Task: estimate the r2SCAN+rVV10 result for Ag3ZrCl7 (space group Cm).
Answer: electron mass (along b) 1.2 m_e, electron mass (at 6° from the normal to the ab plane) 2.7 m_e and electron mass (at 6° from a) 4.7 m_e

Q: What does r2SCAN+U give for La2MnSnO6 (space group R-3)?
A: The electron mass (in the ab plane) is 0.85 m_e and the electron mass (along c) is 0.52 m_e.

Task: estimate the DFT (r2SCAN) result for AgZn2InS4 (space group I-42m).
Answer: electron mass (in the ab plane) 0.18 m_e and electron mass (along c) 0.19 m_e

Task: estimate the r2SCAN+rVV10 result for Rb2LaDyS4 (space group P2/m).
Answer: electron mass (along b) 0.58 m_e, electron mass (along a) 0.60 m_e and electron mass (normal to the ab plane) 0.75 m_e

Q: What does DFT (r2SCAN) give for NaAg2GaF8 (space group C2/m)?
A: The electron mass (along [101]) is 6.0 m_e, the electron mass (along b) is 13 m_e and the electron mass (at 3° from [10−1]) is 40 m_e.

Task: estimate the DFT (r2SCAN) result for RbPuSbO6 (space group Imma).
Answer: electron mass (along b) 1.8 m_e, electron mass (along a) 1.8 m_e and electron mass (along c) 2.1 m_e

Task: estimate the r2SCAN+rVV10 result for CsCd2Cl5 (space group Cmcm).
Answer: electron mass (along c) 0.42 m_e, electron mass (along a) 0.45 m_e and electron mass (along b) 0.59 m_e

Task: estimate the DFT (r2SCAN) result for ZnAl2S4 (space group I-42m).
Answer: electron mass (in the ab plane) 0.48 m_e and electron mass (along c) 0.46 m_e

Q: What does r2SCAN+U+rVV10 give for Fe2InI8 (space group Cm)?
A: The electron mass (along b) is 2.1 m_e, the electron mass (at 2° from c) is 9.2 m_e and the electron mass (at 2° from the normal to the bc plane) is 19 m_e.

Q: What does DFT (r2SCAN) give for Li3Al2RhO6 (space group C2/m)?
A: The electron mass (at 9° from a) is 1.9 m_e, the electron mass (along b) is 4.9 m_e and the electron mass (at 9° from the normal to the ab plane) is 6.2 m_e.

Q: What does DFT (r2SCAN) give for CaNbF6 (space group C2/m)?
A: The electron mass (at 8° from the normal to the ab plane) is 6.0 m_e, the electron mass (along b) is 6.1 m_e and the electron mass (at 8° from a) is 6.1 m_e.

Task: estimate the r2SCAN+rVV10 result for Sr3SnH2 (space group Cmcm).
Answer: electron mass (along c) 0.13 m_e, electron mass (along b) 0.53 m_e and electron mass (along a) 0.57 m_e

Q: What does DFT (r2SCAN) give for AgSnGeO5 (space group C2/c)?
A: The electron mass (at 3° from the normal to the bc plane) is 7.3 m_e, the electron mass (along b) is 8.4 m_e and the electron mass (at 3° from c) is 29 m_e.

Q: What does r2SCAN+U+rVV10 give for K2LiMnCl5 (space group Cmc2_1)?
A: The electron mass (along a) is 17 m_e.

Task: estimate the r2SCAN+rVV10 result for C8H7CuF3N4O4S (space group Cc).
Answer: electron mass (along c) 2.3 m_e and electron mass (along b) 46 m_e

Q: What does r2SCAN+rVV10 give for C18H15NO2 (space group P-1)?
A: The electron mass (at 8° from the normal to the ac plane) is 5.2 m_e, the electron mass (at 11° from [101]) is 9.4 m_e and the electron mass (at 13° from [10−1]) is 20 m_e.